Computed values

## cubic gallium(III) arsenide, at 3 GPa
LDA results
directionally averaged hole effective mass (harmonic mean): 0.065 m₀
measured: GaAs (F-43m) at ambient pressure: hole mass 0.5 m_e (averaged)

## Sb2AlP2As (Cm, No. 8)
MACE-MPA-0+D3(BJ) (machine-learned potential) results
remark: doubtful: it relaxed to a cell whose proportions differ from the given one's by over 8%
enthalpy of formation: 0.05 eV per atom

## Ag3In (Pm-3m, No. 221), on the lattice of Mg3In
r2SCAN+rVV10 results
mean density of states in a window of roughly ±0.2 eV centred on E_F: 0.359 states/eV per atom
average v_F: 11.29 10⁵ m/s

## BiBa2NbO6 (P4/mmm, No. 123)
PBE results
mean density of states in a window of roughly ±0.2 eV centred on E_F: 0.116 states/eV per atom

## Fe5Co6Pt2Ni (P4mm, No. 99), -1.5% uniaxial strain along [110]
PBEsol results
mean lateral strain ε_lat: 0.548 %

## WNbS3Se, sheet, -1.5% uniaxial strain in its plane, at right angles to a shortest lattice vector
LDA results
mean density of states in a window of roughly ±0.2 eV centred on E_F: 0.540 states/eV per atom

## NiAs-type manganese(II) telluride, -2% biaxial strain in the (0001) plane
PBEsol results
net magnetization: 0.00 μB per atom

## ordered AlP0.75As0.25 (Pm, No. 6)
PBEsol results
remark: doubtful
directionally averaged hole effective mass (harmonic mean): 0.331 m₀